Calculated properties

yttrium gold silicide (Y2AuSi2) in C2/m, 197Au Mössbauer parameters by r²SCAN → ΔE_Q(Au) 1.76 mm/s, EFG tensor eigenvalue V_zz for Au 16.5 ×10²¹ V/m², Au quadrupolar asymmetry parameter η_Q 0.17
La2PdAu in Amm2 by r²SCAN → modulus of the gold nuclear quadrupole coupling e²Qq/h 203 MHz, highest NQR transition frequency for Au 102 MHz
lanthanum tin antimonide (La4SnSb) in C2/c by r²SCAN → magnetization M 0.00 μB/atom
CsAuPo in Pmma by r2SCAN+rVV10 → EFG tensor eigenvalue V_zz for Au -38.6 ×10²¹ V/m², Au quadrupolar asymmetry parameter η_Q 0.50
BaIrIn5 in P4/mmm, 193Ir Mössbauer spectrum by r²SCAN → ΔE_Q(Ir) -0.25 mm/s, EFG tensor eigenvalue V_zz for Ir -1.59 ×10²¹ V/m², Ir quadrupolar asymmetry parameter η_Q 0.00
Rh2MnIn intermetallic in P4/mmm by r2SCAN+SOC → magnetocrystalline anisotropy K -0.30 MJ/m³, E_MCA -0.12 meV per magnetic atom
α-molybdenum ditelluride, Te antisite on the Mo site (Te_Mo) by r2SCAN+rVV10 with HSE06 band edges → ZPL position for hole capture by a center of charge -1 0.63 eV, Franck–Condon shift for hole capture at charge -1 0.03 eV, emission peak energy for radiative hole capture in charge state -1 0.60 eV, full width at half maximum of the emission band at 300 K for hole capture at charge -1 0.10 eV
CaH2(001) on Bi2O2Te(112) by r2SCAN+rVV10 with HSE06 band edges (remark: this method missed its lab check) → conduction band discontinuity ΔE_c (positive if higher in the film) 2.45 eV
CrRh6Ir intermetallic in P4/mmm by r²SCAN → modulus of the iridium nuclear quadrupole coupling e²Qq/h 85.4 MHz, highest NQR transition frequency for Ir 42.8 MHz
sodium neodymium osmium oxide (NaNd2OsO6) in P2_1/c by r²SCAN → modulus of the osmium nuclear quadrupole coupling e²Qq/h 86.3 MHz, highest NQR transition frequency for Os 43.4 MHz
Ba3Cu intermetallic in Cmcm by r2SCAN+rVV10 → Fermi-level density of states 0.57 per eV per atom, bare linear specific-heat coefficient γ_b 5.36 mJ/(mol K²)
Fe3Co2Rh2 intermetallic in R-3m by r2SCAN+SOC → magnetocrystalline anisotropy K -0.25 MJ/m³, E_MCA -0.027 meV per magnetic atom
SnO(SeO3) in Ima2, at 300 kelvin by r²SCAN → 50% thermal conductivity accumulation frequency 53 cm⁻¹, 90% thermal conductivity accumulation frequency 311 cm⁻¹
amorphous O71.43Ta28.57, interstitial Ag atom (Ag_i) by HSE06 (remark: this method failed its lab check; a learned potential made the glass) → standard deviation over sites of the +2/+1 transition level above the valence band edge 0.11 eV
TaNb2Au2 in I4/mmm, 197Au Mössbauer spectrum by r²SCAN → ΔE_Q(Au) -0.91 mm/s, EFG tensor eigenvalue V_zz for Au -8.53 ×10²¹ V/m², Au quadrupolar asymmetry parameter η_Q 0.00
FeHC5O4 in C2/m by r²SCAN → Curie temperature T_C 46 K, T_MF 67 K, θ_CW 67 K, magnon bandwidth 16 meV